Computed values

[LDA] K2SrIn (space group P4/mmm): DOS near EF (about ±0.2 eV) = 1.177 states/eV per atom
[WC] Zr₄CN₃ (space group P2/m, no. 10): DOS near EF (about ±0.2 eV) = 0.290 states/eV per atom
[rVV10] SnHf₂S₂Se₄ (space group P3m1, no. 156), +3% biaxial strain parallel to (0001): energy relative to the unstrained structure = 17.56 meV per atom, average in-plane normal stress (+ tensile, − compressive) = 3.558 GPa
[HSE06] BiY₂O₂ (space group I4/mmm, no. 139): lowest optical-branch frequency at the BZ center (negative for an imaginary mode) = 58.33 cm^-1
[r2SCAN] BiTi₂Sc₂Sb (space group I4mm, no. 107) (remark: without LO-TO splitting): highest-frequency Γ mode without LO–TO splitting = 258 cm^-1
[r2SCAN] Ga₃AlCaO₇ (space group P1, no. 1), +2% uniaxial deformation along [010]: energy relative to the unstrained structure = 1.185 meV per atom, applied uniaxial stress (σ > 0 for tension) = 1.457 GPa
[rVV10] Bi₄SnS₇ (space group P3̄m1, no. 164): lowest optical-branch frequency at the BZ center (negative for an imaginary mode) = 17.82 cm^-1
[optB86b-vdW] In₃NP₂ (space group C222, no. 21) (remark: doubtful: it includes the strain energy of another functional's geometry): formation energy per atom = -0.04 eV per atom
[PBEsol+SOC] SnVGe2 (space group Pmc21), on the lattice of SnSiGe2: magnetization M = 0.24 μB/atom
[LDA (VWN)] ZnAg₃ (space group I4/mmm, no. 139): calculated band gap = 0.00 eV
[SCAN+rVV10] ordered Ba₀.₅Sr₀.₅Ge₂P₂ (space group P2/m, no. 10): formation energy per atom = -0.44 eV per atom
[mBJ] Pt₃Ti₃Ge₂Si (space group I4̄m2, no. 119): hole effective mass mh* harmonically averaged over directions = 0.704 m₀
[PET-MAD-S 1.6 (machine-learned potential)] ordered Hg₀.₂₅Cd₀.₅Zn₀.₂₅Te (space group I4̄, no. 82): c44 = 22.31 GPa, Poisson's ratio (Hill) = 0.328, vL (polycrystal) = 3.147 km s⁻¹, aggregate shear-wave velocity VS = 1.591 km s⁻¹, θD from elastic constants = 164.8 K
[LDA] CuGeF6 (space group P-1), -1.5% biaxial strain in the (001) plane: maximum site-projected spin moment = 0.738 Bohr magnetons
[rigid-ion Morse (force field)] high-temperature hexagonal barium aluminate, -0.75% uniaxial deformation along [11̄00]: lowest optical-branch frequency at the BZ center (negative for an imaginary mode) = 53.44 cm^-1
[PBEsol] CoPS (space group Pmn21), -2% uniaxial strain along [100] (remark: without LO-TO splitting): highest-frequency Γ mode without LO–TO splitting = 466 cm^-1
[r2SCAN] Al₃TiN₄ (space group Pm3̄m, no. 221): density = 4.428 g/cm^3, average nearest-neighbor distance = 2.054 angstrom, length of lattice vector a = 4.108 angstrom, mean bond length at the Al site for 6-fold coordination = 2.054 angstrom, mean bond length at the Ti site for 6-fold coordination = 2.054 angstrom
[r2SCAN] chalcostibite copper antimony disulfide (space group Pnma, no. 62), +1% uniaxial deformation along [001]: energy relative to the unstrained structure = 0.324 meV per atom, applied uniaxial stress (σ > 0 for tension) = 0.485 GPa
[HSE06] ordered Cs₁.₅Li₀.₅Mo₀.₅W₀.₅O₄ (space group P3m1, no. 156): formation energy per atom = -2.13 eV per atom
[AM05] La₂Mg (space group Cmcm, no. 63): DOS near EF (about ±0.2 eV) = 1.173 states/eV per atom
[HISS] Pt₂YMg (space group Fm3̄m, no. 225): lowest optical-branch frequency at the BZ center (negative for an imaginary mode) = 64.53 cm^-1
[PBE0] BaMg2O3 (space group Immm), +1.6% biaxial strain in the (100) plane: calculated band gap = 5.41 eV
[PBEsol+D4] CsRbLi2S2 (space group P4mm): calculated minimum direct band gap = 2.834 eV
[WC] PtNi2 (space group Cmcm): magnetization M = 0.58 μB/atom